Simulation summary

We ran hybrid DFT (HSE06) on Ir on Hf's site in monoclinic HfO2 (P21/c) (charge +2, spin 3/2, about C1 symmetry, nucleus: O with 1 Ir at 1.95 Å and 3 Hf at 2.28 to 2.57 Å, 1.95 Å from the atom with the most spin) (remark: the ground state is unsure) and found that its PAW-sphere p spin population of the atom is 0.173 electrons. We ran hybrid DFT (HSE06) on F$_\text{O}$-N$_\text{O}$ in theta-aluminum(III) oxide (charge -1, spin 1/2, on the O site with 3 Al at a mean 1.83 Å and the O site with 4 Al at a mean 1.93 Å, about C1 symmetry, nucleus: O with 4 Al at 1.80 to 1.98 Å, 1.8 Å from the atom with the most spin) (remark: this charge is never the stable one) and found that its PAW-sphere p spin population of the atom is 0.020 electrons. We ran hybrid DFT (HSE06) on Fe$_\text{Ga}$-In$_\text{Ga}$ in monoclinic gallium sesquioxide (charge 0, spin 5/2, on the Ga site with 6 O at a mean 2.00 Å and the Ga site with 6 O at a mean 2.00 Å, about C1 symmetry, nucleus: O with 2 Ga at 1.83 to 1.94 Å and 1 Fe at 1.95 Å, 1.95 Å from the atom with the most spin) and found that its PAW-sphere p spin population of the atom is 0.110 electrons. We ran hybrid DFT (HSE06) on Ca$_\text{Zr}$ in monoclinic zirconium(IV) oxide (charge -1, spin 1/2, about C1 symmetry, nucleus: O with 3 Zr at 2.04 to 2.18 Å, 2.75 Å from the atom with the most spin) (remark: this charge is never the stable one) and found that its PAW-sphere p spin population of the atom is 0.047 electrons. We ran hybrid DFT (HSE06) on P$_\text{Si}$-P$_\text{Si}$ in sinoite (disilicon dinitride oxide) (charge -1, spin 1/2, about C1 symmetry, nucleus: N with 2 Si at 1.71 to 1.74 Å and 1 P at 1.73 Å, 1.73 Å from the atom with the most spin) (remark: this charge is never the stable one) and found that its PAW-sphere p spin population of the atom is 0.031 electrons. When Al$_\text{Si}$-Sn$_\text{Si}$ in quartz (silicon(IV) oxide) (P3$_{2}$21) (charge 0, spin 1/2, about C1 symmetry, nucleus: O with 1 Si at 1.59 Å and 1 Al at 1.69 Å, 2.67 Å from the atom with the most spin) is calculated with hybrid DFT (HSE06) (remark: HSE06, which gave the structure, may spread the hole too far), the PAW-sphere p spin population of the atom is 0.039 electrons. When Zr$_\text{In}$-V$_\text{In}$ in bixbyite diindium trioxide (charge -1, spin 1/2, on the In site with 6 O at a mean 2.18 Å and the In site with 6 O at a mean 2.19 Å, about C1 symmetry, nucleus: O with 3 In at 2.16 to 2.30 Å, with the most spin) is calculated with hybrid DFT (HSE06) (remark: this charge is never the stable one), the PAW-sphere p spin population of the atom is 0.704 electrons. We ran hybrid DFT (HSE06) on P on Si's site in ZrSiO4 (I41/amd) (charge -2, spin 1/2, about C1 symmetry, nucleus: O with 2 Zr at 1.92 to 2.02 Å, 2.67 Å from the atom with the most spin) (remark: this charge is never the stable one) and found that its PAW-sphere p spin population of the atom is 0.009 electrons. We ran hybrid DFT (HSE06) on Si$_\text{B}$-V$_\text{B}$ in c-boron nitride (charge 0, spin 1, about Cs symmetry, nucleus: N with 3 B at 1.50 to 1.52 Å, 2.8 Å from the atom with the most spin, mean of 2 alike) and found that its PAW-sphere p spin population of the atom is 0.330 electrons. When Mo on Al's site in wurtzite AlN (P63mc) (charge -1, spin 2, about C1 symmetry, nucleus: N with 3 Al at 1.86 Å and 1 Mo at 2.12 Å, 2.12 Å from the atom with the most spin) is calculated with hybrid DFT (HSE06), the PAW-sphere p spin population of the atom is 0.018 electrons. We ran hybrid DFT (HSE06) on Co on Ti's site in rutile TiO2 (P42/mnm) (charge -2, spin 3/2, about D2h symmetry, nucleus: O with 2 Ti at 1.86 to 1.87 Å and 1 Co at 2.08 Å, 2.08 Å from the atom with the most spin, mean of 4 alike) and found that its PAW-sphere p spin population of the atom is 0.025 electrons. We ran hybrid DFT (HSE06) on Li on Ga's site next to Si on Ga's site in wurtzite GaN (P63mc) (charge +1, spin 1, about C1 symmetry, nucleus: N with 3 Ga at 1.90 to 1.92 Å and 1 Li at 1.93 Å, 3.37 Å from the atom with the most spin) and found that its PAW-sphere p spin population of the atom is 0.057 electrons.